Calculations on Sc$_{2}$ZrO$_{5}$ in P6$_{3}$/mmc with DFT-r2SCAN yield a volume of 11 Å³ per atom.
Calculations on the (10$\bar{1}$0) surface plane of La$_{7}$Mo$_{7}$O$_{30}$ in R$\bar{3}$ with r2SCAN+U yield a surface energy of 0.5 J/m².
With r2SCAN+rVV10, we obtain for Fe$_{4}$S$_{3}$ in P$\bar{1}$ a largest atomic moment of 2.88 μB, a magnetisation of 0.00 T and a size of the spin polarisation at Fermi level of 0.00 %.
With DFT-r2SCAN, we obtain for AlHfO$_{2}$(BO$_{3}$) in C2/c a magnetic moment of 0.0 μB per atom.
Calculations on NiPdF$_{4}$ in P2$_{1}$/c with r2SCAN+U yield a largest atomic moment of 1.74 μB, a magnetisation of 0.00 T and a lead of parallel spins over the best other order of -33 meV per magnetic atom.
With r2SCAN+rVV10, we obtain for LaAgSb$_{2}$O$_{5}$ in P$\bar{1}$ a magnetic moment of 0.0 μB per atom.
With DFT-r2SCAN, we obtain for Ba4Mn2TiSbO11 in I41md a largest altermagnetic splitting of 0.68 eV, a mean altermagnetic splitting of 0.263 eV and a lead of the best altermagnetic order over the best other of 5.9 meV per magnetic atom.
With r2SCAN+rVV10, we obtain for HfTaMoSe$_{6}$ in C2 a computed least direct gap of 0.31 eV.